Simulation summary

HSE06 run on boron nitride (F-43m), nitrogen–boron divacancy, charge -1, spin 1/2, about Cs symmetry, nucleus: B with 4 N at 1.51 to 1.59 Å, 1.51 Å from the atom with the most spin (remark: in a test radical the isotropic part was over 25% off the all-electron value) finished: ¹¹B Fermi contact term A_iso = -18.5 MHz, b(¹¹B) (A∥ = a + 2b) = 2.64 MHz